Simulation summary

## YIrH4 (Cmcm)
PBEsol results
magnetic moment per atom: 0.00 μB per atom

## BeP2O6 (beryllium polyphosphate) (Cc, no. 9)
r2SCAN+rVV10 results
magnetic moment per atom: 0.00 μB per atom

## niobium tin hydride Nb3SnH (Ama2, no. 40)
r2SCAN results
magnetic moment per atom: 0.00 μB per atom

## CdCN2 (cadmium carbodiimide) (R-3m, no. 166)
r2SCAN results
magnetic moment per atom: 0.00 μB per atom

## Li-Y-Sn compound LiYSn (P63mc, no. 186)
r2SCAN results
magnetic moment per atom: 0.00 μB per atom

## PtHf2Se4S2 (P3m1)
r2SCAN+D4 results
magnetic moment per atom: 0.00 μB per atom

## Tl4I3Br (Pm-3m)
HSE06+D3 results
magnetic moment per atom: 0.00 μB per atom

## Th-Pb compound Th2Pb (I4/mcm, no. 140)
r2SCAN results
magnetic moment per atom: 0.00 μB per atom

## sodium copper telluride NaCuTe2 (I-4m2, no. 119)
r2SCAN+rVV10 results
magnetic moment per atom: 0.00 μB per atom

## ordered RbIn0.5Al0.5F3 (P-1, no. 2)
r2SCAN+rVV10 results
magnetic moment per atom: 0.00 μB per atom

## barium strontium hydride BaSrH3 (P-6m2, no. 187)
r2SCAN results
magnetic moment per atom: 0.20 μB per atom

## ClInS (Pmmn, no. 59)
r2SCAN results
magnetic moment per atom: 0.00 μB per atom

## lithium tantalum molybdenum oxide LiTaMoO6 (P21/c, no. 14)
r2SCAN results
magnetic moment per atom: 0.00 μB per atom

## Ba2NiH6 (Fm-3m)
LDA results
magnetic moment per atom: 0.00 μB per atom

## AcAs3BaNi3O (P4/nmm, no. 129)
r2SCAN results
magnetic moment per atom: 0.00 μB per atom

## Nb3O7F (Cmmm)
r2SCAN results
magnetic moment per atom: 0.00 μB per atom

## Cl2KO2Ta (P4/mmm, no. 123)
r2SCAN results
magnetic moment per atom: 0.00 μB per atom

## LiCN (Pnma)
r2SCAN results
magnetic moment per atom: 0.00 μB per atom

## rubidium silver telluride RbAg3Te2 (C2/m, no. 12)
r2SCAN+rVV10 results
magnetic moment per atom: 0.00 μB per atom

## BrCs2F2H (C2/m, no. 12)
r2SCAN+rVV10 results
magnetic moment per atom: 0.00 μB per atom

## Be7FNbO9 (C2, no. 5)
r2SCAN results
magnetic moment per atom: 0.00 μB per atom

## K2TaNbO6 (R3m)
HSE06 results
magnetic moment per atom: 0.00 μB per atom

## calcium scandium rhenium hydride CaScReH6 (F-43m, no. 216)
r2SCAN results
magnetic moment per atom: 0.00 μB per atom

## sodium strontium bismuth iodide NaSrBiI2 (I4/mmm, no. 139)
r2SCAN+rVV10 results
magnetic moment per atom: 0.00 μB per atom

## indium tantalum molybdenum sulfide In2TaMoS4 (P-6m2, no. 187)
rev-vdW-DF2 results
magnetic moment per atom: 0.00 μB per atom

## barium cadmium phosphide Ba2CdP2 (Cmc21, no. 36)
r2SCAN+rVV10 results
magnetic moment per atom: 0.00 μB per atom

## Sr(BF4)2 (strontium tetrafluoroborate) (I4/m, no. 87)
r2SCAN+rVV10 results
magnetic moment per atom: 0.00 μB per atom

## rubidium thallium bromide RbTl3Br4 (Pm-3m, no. 221)
r2SCAN results
magnetic moment per atom: 0.00 μB per atom

## ZrIn2 (Cmmm)
r2SCAN results
magnetic moment per atom: 0.00 μB per atom

## calcium hafnium sulfide CaHf2S4 (C2/m, no. 12)
r2SCAN results
magnetic moment per atom: 0.00 μB per atom

## Cl3H3MgS (Pm, no. 6)
HSE06 results
magnetic moment per atom: 0.00 μB per atom

## silver yttrium telluride AgYTe2 (P-421m, no. 113)
PBE results
magnetic moment per atom: 0.00 μB per atom